Computed values

Formula  System  Functional  Remark  Kinetic energy of the OH along the normal (at 5.96 fs) [eV]  Kinetic energy of the OH along the normal (at 12.73 fs) [eV]  Kinetic energy of the OH along the normal (at 20.79 fs) [eV]  Kinetic energy of the OH along the normal (at 29.79 fs) [eV]  Kinetic energy of the OH along the normal (at 43.29 fs) [eV]  Kinetic energy of the OH along the normal (at 58.29 fs) [eV]
rearranged amorphous Al₂O₃ with OH  recoil ejection of OH from the surface, 7.591 eV center-of-mass recoil of OH along the outward normal, with its O atom 0.41 Å below the highest atom and 1 O-Al bond to the substrate, cell area 1.11 nm², T = 0 K, one trajectory  r2SCAN molecular dynamics  a learned potential made the glass  6.32  4.38  2.78  1.77  1.07  0.74